First-principles data

Within DFT (PBEsol), MoSeO₄ (Cmmm, orthorhombic) (remark: not the ground state) is found to have a crystal density of 5.769 g cm⁻³, an avg. NN distance rNN of 1.983 angstrom, a lattice parameter a of 6.507 angstrom, a unit-cell parameter b of 6.548 angstrom, a unit cell dimension c of 3.228 angstrom and an average distance from the Se site to its 6 nearest neighbors of 2.069 angstrom.

Within DFT-LDA, BaFCl (F4̄3m, cubic) is found to have a calculated electronic band gap of 5.83 eV.

SnSiO₄ (P2₁, monoclinic) was studied in mBJ (remark: doubtful), where its directionally averaged hole effective mass (harmonic mean) equals 5.615 mₑ.

Within MACE-MPA-0+D3(BJ) (machine-learned potential), TlCu7O4 (P2/m) is found to have a formation energy per atom of -0.41 eV per atom.

Within GW (G₀W₀@PBE), TiGe (F4̄3m, cubic) is found to have a calculated electronic band gap of 0.48 eV.

Na₃RbF₄ (Pm3̄m, cubic) was studied in DFT (PBE), where its crystal density equals 2.860 g cm⁻³, its avg. NN distance rNN equals 2.557 angstrom and its lattice parameter a equals 5.115 angstrom.

Fe₂CoPd₃Ni₂ (Pmmm, orthorhombic) (+3% biaxial strain in the (100) plane) was studied in DFT-LDA (remark: doubtful), where its DOS within ~0.2 eV of EF equals 0.739 states/eV per atom.

Ba₃ZrTi₂O₉ (Pmm2, orthorhombic) was studied in DFT (PBEsol), where its lattice parameter a equals 4.054 angstrom, its unit-cell parameter b equals 12.03 angstrom, its unit cell dimension c equals 4.127 angstrom, its crystal density equals 6.131 g cm⁻³, its avg. NN distance rNN equals 2.113 angstrom and its min. O–1NN distance equals 1.829 angstrom.